We ran r2SCAN on hexagonal Al2CIn in P6_3/mmc and found that its B_0 is 109 GPa.